{"formula": "2H-niobium disulfide", "case": "biaxially strained by +2.4% in the (0001) plane", "xc": "HSE06+D3(BJ)", "lowest optical phonon at the zone centre (negative if imaginary) [cm⁻¹]": 44.59}
{"formula": "cadmium diarsenide", "sg": "I4122, #98", "case": "ε_[001] = +0.8%, uniaxial", "xc": "PET-OMAD-S (machine-learned potential)", "lowest optical phonon at the zone centre (negative if imaginary) [cm⁻¹]": 46.50}
{"formula": "TiIn3", "sg": "I4/mmm, #139", "xc": "PBEsol", "lowest optical phonon at the zone centre (negative if imaginary) [cm⁻¹]": 82.79}
{"formula": "RuRh4Ga5", "sg": "P4/mmm, #123", "xc": "PBEsol", "lowest optical phonon at the zone centre (negative if imaginary) [cm⁻¹]": 54.69}
{"formula": "Na2CaHfTe4", "sg": "P2/m, #10", "case": "pressurized to 4 GPa", "xc": "r2SCAN", "lowest optical phonon at the zone centre (negative if imaginary) [cm⁻¹]": 51.54}
{"formula": "InAl2NAs2", "sg": "P3m1, #156", "xc": "r2SCAN", "lowest optical phonon at the zone centre (negative if imaginary) [cm⁻¹]": 59.07}
{"formula": "chalcopyrite silver gallium sulfide", "sg": "I-42d, #122", "case": "+3% (110) biaxial strain, out-of-plane dimension fixed", "xc": "r2SCAN", "lowest optical phonon at the zone centre (negative if imaginary) [cm⁻¹]": 37.39}
{"formula": "Ca3Tl3SeS2Cl3", "sg": "Cm, #8", "case": "ε_[100] = +2%, uniaxial", "xc": "rVV10", "lowest optical phonon at the zone centre (negative if imaginary) [cm⁻¹]": 41.26}